r2SCAN predicts that Ni2Ga2Ge(02-21) (P-3m1) (spin-restricted) has a surface energy σ of 1.1 J/m^2. r²SCAN+rVV10 predicts that the (100) surface of HgZnBeTe3 (Pmn21) has a surface energy σ of 0.3 J/m^2. r²SCAN+U gives Ni3GeV4O16 (C2/m) (remark: the magnetic order is undecided) a max. atomic moment of 1.68 Bohr magnetons, a J_s of 0.17 T and a magnetic energy difference ΔE = E_other − E_FM (lowest-energy other order) of -1 meV per magnetic atom. r²SCAN+U predicts that NaHgVO4 (Imma) has a calculated min. direct gap of 2.49 eV. HSE06 predicts that Na2Zn2Al7P9 (P3m1) has a calculated bandgap of 1.3 eV. r²SCAN+D4 gives AgTe(10-13) (P-3m1) a workfunction of 5.0 eV. HSEsol predicts that Li2CdGeO4 (P2_1) has a calculated bandgap of 4.1 eV. r2SCAN gives the (001) surface of Zr3TiO8 (I-42m) a surface energy σ of 1.3 J/m^2.